DFT results

Formula	Space group	Case	Method	Remark	E$_{f}$ [eV per atom]
tetragonal F$_{2}$OPb$_{2}$	P4$_{2}$/nmc	-	DFT (LDA)	doubtful: it includes the strain energy of another functional's geometry	-1.95
SrMgTiPt2	I-4m2	-	OFR2	doubtful: it includes the strain energy of another functional's geometry	-0.76
hexagonal CuGaHf	P$\bar{6}$2m	-	OFR2	doubtful: it includes the strain energy of another functional's geometry	-0.42
trigonal Sc$_{2}$Se$_{3}$	P$\bar{3}$m1	two-dimensional crystal, 1 ML	r2SCAN+D3(BJ)	-	-1.87
orthorhombic GeNiZr	Pnma	-	DFT (r2SCAN)	-	-0.83
orthorhombic ordered ZrSe$_{0.5}$S$_{0.5}$	Imma	-	DFT (r2SCAN)	-	-1.51
monoclinic S$_{3}$SeSn$_{2}$TaTe$_{2}$	Cm	-	HSE06+D3(BJ)	doubtful: it includes the strain energy of another functional's geometry	-0.50
ScAl3Te6	R3	-	SCAN+rVV10	-	-0.59
orthorhombic NbO$_{4}$V	Cmcm	-	DFT (r2SCAN)	doubtful: two programs disagree under PBEsol	-2.72
monoclinic ordered HgSe$_{0.5}$S$_{0.5}$	P2$_{1}$/m	-	HSE06+D3(BJ)	doubtful: it includes the strain energy of another functional's geometry	-0.24
tetragonal ordered Ge$_{0.75}$Si$_{0.25}$	I$\bar{4}$2d	-	DFT (LDA)	doubtful: it includes the strain energy of another functional's geometry	0.02
Fe2Ti3O8	C2/m	-	DFT-PBEsol	-	-2.43
tetragonal CrGeO$_{4}$	I4$_{1}$md	-	hybrid DFT (HSE06)	doubtful: it includes the strain energy of another functional's geometry	-1.78
Li9SbAs2	Immm	-	MACE-MPA-0 (machine-learned potential)	-	-0.66
monoclinic Au$_{3}$Co$_{2}$Fe$_{2}$Ni$_{5}$	Cm	-	DFT-PBEsol	-	0.07
orthorhombic Co$_{6}$Fe$_{5}$Ge	Immm	-	DFT-PBEsol	-	-0.08